Calculated properties

Formula & System & Method & Remark & Result \\
\hline
a-In–Ga–Zn–O with cation ratio In:Ga:Zn = 2:3:1 & In atom (bonded to 6 O; 3.77 Å from the defect) at interstitial H (charge +1; as a hydroxyl; nearest metals Ga at 2.4 Å, Ga at 2.7 Å, Ga at 2.7 Å, Ga at 3.4 Å and In at 3.5 Å) & r²SCAN & not checked against measurements; a learned potential made the glass; without the cell's charged background, about 0.2 eV higher per unit of positive charge; with the core hole its sign may differ & initial-state ΔBE(In 1s) vs. the In mean in the defect-free film 0.15 eV; In 1s binding energy shift in the initial-state approximation, relative to the same atom without the defect 0.11 eV \\
low quartz (silicon(IV) oxide) & Liᵢ–Sn_Si complex, charge 0, spin 1/2, about C1 symmetry, nucleus: Sn with 4 O at 1.96 to 2.11 Å, part of the defect and with the most spin & DD-PBE0 on HSE06 geometries & the isotropic part lacks core polarization & isotropic ¹¹⁹Sn hyperfine coupling constant A_iso -15697 MHz; A_dip(¹¹⁹Sn) (A∥ = A_iso + 2A_dip) -235 MHz \\
diamond cubic elemental silicon & Te_Si–Se_Si complex, charge +1, spin 1/2, about C3v symmetry, nucleus: Si with 4 Si at 2.34 to 2.36 Å, 5.79 Å from the atom with the most spin, mean of 3 alike & r²SCAN on HSE06 geometries & probably depends on the cell's size; sensitive to the k-mesh & spin-up minus spin-down electron count in the atom's Voronoi cell 0.005 electrons \\
c-diindium trioxide & Cr_In defect, charge +2, spin 1/2, on the In site with 6 O at a mean 2.19 Å, about C2 symmetry, nucleus: In with 6 O at 2.09 to 2.37 Å, 3.86 Å from the atom with the most spin, mean of 2 alike & HSE & the isotropic part lacks core polarization & indium-115 isotropic HFC constant 28.9 MHz; ¹¹⁵In anisotropic HF coupling A_aniso (A∥ = A_iso + 2A_aniso) 0.57 MHz \\